DFT results

Calculations on NiAl(110) slab with Al/Ni termination and a CH₃CH(CH₂)CH₃ adsorbate layer (periodic surface cell of 0.94 square nanometres) with rev-vdW-DF2 (remark: not checked against measurements; the surface itself rearranges; a forced packing, past saturation) yield an adlayer formation energy per adsorbate at 6.4/nm², with gaseous CH₄ and H₂ as reference states of 3.43 eV.

With r2SCAN+rVV10//rev-vdW-DF2, we obtain for an adlayer of tmm on Al/Ru-terminated RuAl(110) (1.01 nm² cell, tmm: trimethylenemethane) (remark: not checked against measurements; the slab's lower magnetic state isn't used) an adlayer formation energy per adsorbate at 1.0/nm², with gaseous CH₄ and H₂ as reference states of 3.02 eV, an adlayer formation energy per adsorbate at 2.0/nm², with gaseous CH₄ and H₂ as reference states of 3.12 eV, an adlayer formation energy per adsorbate at 3.0/nm², with gaseous CH₄ and H₂ as reference states of 3.24 eV and an adlayer formation energy per adsorbate at 3.9/nm², with gaseous CH₄ and H₂ as reference states of 3.64 eV.

With rev-vdW-DF2, we obtain for an adlayer of CH on the Si termination of NiSi₂(111) (periodic surface cell of 1.15 square nanometres) (remark: not checked against measurements; the surface itself rearranges; may be far too high, as forms that rebuild the surface were set aside) an adlayer formation energy per adsorbate at 7.8/nm², with gaseous CH₄ and H₂ as reference states of 1.63 eV.

Calculations on SiF-covered Mo(321) (periodic surface cell of 1.11 square nanometres) with r2SCAN+rVV10//rev-vdW-DF2 yield an adlayer formation energy per adsorbate at 0.9 nm⁻², from HF(g), SiH₄(g) and H₂(g) of -3.18 eV, an adlayer formation energy per adsorbate at 3.6 nm⁻², from HF(g), SiH₄(g) and H₂(g) of -3.08 eV, an adlayer formation energy per adsorbate at 5.4 nm⁻², from HF(g), SiH₄(g) and H₂(g) of -2.98 eV, an adlayer formation energy per adsorbate at 7.2 nm⁻², from HF(g), SiH₄(g) and H₂(g) of -2.86 eV, an adlayer formation energy per adsorbate at 9.0 nm⁻², from HF(g), SiH₄(g) and H₂(g) of -2.77 eV and an adlayer formation energy per adsorbate at 10.8 nm⁻², from HF(g), SiH₄(g) and H₂(g) of -2.69 eV.

With optB88-vdW//rev-vdW-DF2, we obtain for CH₃C(ads) on RuSi(110) (CsCl structure type), mixed Ru–Si termination (periodic surface cell of 0.97 square nanometres) (remark: not checked against measurements) an adlayer formation energy per adsorbate at 1.0/nm², with gaseous CH₄ and H₂ as reference states of 1.91 eV, an adlayer formation energy per adsorbate at 2.1/nm², with gaseous CH₄ and H₂ as reference states of 1.85 eV, an adlayer formation energy per adsorbate at 3.1/nm², with gaseous CH₄ and H₂ as reference states of 1.91 eV, an adlayer formation energy per adsorbate at 6.2/nm², with gaseous CH₄ and H₂ as reference states of 1.96 eV, an adlayer formation energy per adsorbate at 7.2/nm², with gaseous CH₄ and H₂ as reference states of 2.00 eV and an adlayer formation energy per adsorbate at 8.2/nm², with gaseous CH₄ and H₂ as reference states of 2.13 eV.

Calculations on an adlayer of SiH3 on Si/Ti-terminated C54-TiSi2(131) (axes a < b < c) (1.11 nm² cell) with r2SCAN+rVV10//rev-vdW-DF2 (remark: not checked against measurements) yield an adlayer formation energy per adsorbate at 0.9/nm², with gaseous SiH₄ and H₂ as reference states of -1.58 eV, an adlayer formation energy per adsorbate at 1.8/nm², with gaseous SiH₄ and H₂ as reference states of -1.50 eV, an adlayer formation energy per adsorbate at 2.7/nm², with gaseous SiH₄ and H₂ as reference states of -1.42 eV, an adlayer formation energy per adsorbate at 3.6/nm², with gaseous SiH₄ and H₂ as reference states of -1.21 eV, an adlayer formation energy per adsorbate at 4.5/nm², with gaseous SiH₄ and H₂ as reference states of -1.10 eV and an adlayer formation energy per adsorbate at 5.4/nm², with gaseous SiH₄ and H₂ as reference states of -1.04 eV.

Calculations on an adlayer of atomic Si on Pt(111) (1.29 nm² cell) with optB88-vdW//rev-vdW-DF2 (remark: the surface itself rearranges) yield an adlayer formation energy per adsorbate at 11.7/nm², with gaseous SiH₄ and H₂ as reference states of -0.89 eV and an adlayer formation energy per adsorbate at 14.8/nm², with gaseous SiH₄ and H₂ as reference states of -0.72 eV.

Calculations on an adlayer of atomic Al on Ru(0001) (1.02 nm² cell) with rev-vdW-DF2 (remark: not checked against measurements; lies above a mixture of thinner and denser layers in rev-vdW-DF2) yield a ΔE_f per adsorbate at 3.9 nm^-2 vs. Al(s), mean of -0.94 eV, a ΔE_f per adsorbate at 5.9 nm^-2 vs. Al(s), mean of -1.10 eV and a ΔE_f per adsorbate at 7.9 nm^-2 vs. Al(s), mean of -1.09 eV.

Calculations on an adlayer of atomic N on Si-terminated CoSi2(111) (1.12 nm² cell) with rev-vdW-DF2 (remark: not checked against measurements; the surface itself rearranges; lies above a mixture of thinner and denser layers in rev-vdW-DF2; may be far too high, as forms that rebuild the surface were set aside) yield an integral formation energy per adsorbate at 8.1 nm⁻², referred to gaseous N₂ of -0.01 eV and an integral formation energy per adsorbate at 9.9 nm⁻², referred to gaseous N₂ of -0.26 eV.

With r2SCAN+rVV10//rev-vdW-DF2, we obtain for an adlayer of N(CH3)2 on Al/Co-terminated CoAl(110) (0.91 nm² cell) (remark: not checked against measurements; a forced packing, past saturation; the slab's lower magnetic state isn't used) an adlayer formation energy per adsorbate at 6.6 nm⁻², from CH₄(g), NH₃(g) and H₂(g) of 2.45 eV.

With RPBE//rev-vdW-DF2, we obtain for adsorbed OH on the Si-terminated (112) surface of tetragonal MoSi₂ (periodic surface cell of 1.24 square nanometres) (remark: not checked against measurements; the surface itself rearranges; at best metastable in rev-vdW-DF2) an adlayer formation energy per adsorbate at 14.5/nm², with gaseous H₂O and H₂ as reference states of -0.52 eV and an adlayer formation energy per adsorbate at 19.4/nm², with gaseous H₂O and H₂ as reference states of -0.25 eV.

Calculations on a layer of adsorbed CN on Si-terminated TiSi(210) (lattice parameters b < c < a) (periodic surface cell of 0.97 square nanometres) with optB88-vdW//rev-vdW-DF2 (remark: not checked against measurements) yield an adlayer formation energy per adsorbate at 9.2 nm⁻², from CH₄(g), NH₃(g) and H₂(g) of 2.59 eV.